D513 Ni2Al3(11-20) with one adsorbed Cl atom per cell, simulation cell covering 135 Å² of surface by r²SCAN → mean Al–Cl bond distance across the interface between added atoms and substrate 2.21 Å, mean Ni–Cl bond distance across the interface between added atoms and substrate 2.43 Å